Calculated properties

| Crystal | Space group | Case | Functional | Result | measured |
|---|---|---|---|---|---|
| 3R-WS2 | - | +2.4% uniaxial strain along [1-100] | r²SCAN+D3(BJ) | calculated band-gap energy 1.02 eV | unstrained WS2 (3R, R3m): optical gap 2.07 eV |
| monoclinic ordered GaSi0.25Ge0.75Te | Cm, #8 | - | r²SCAN+rVV10 | average distance from Ge to its 4 nearest neighbors 2.452 Å; average distance from Si to its 4 nearest neighbors 2.422 Å | - |
| orthorhombic Mg2Zn4S5Se | Pmm2, #25 | - | DFT-PBEsol | lowest zone-centre optic mode frequency (negative when imaginary) -79.03 cm-1 | - |
| cubic ordered InP0.75Sb0.25 | P-43m, #215 | - | GFN1-xTB (tight binding) | compression modulus 62 GPa | - |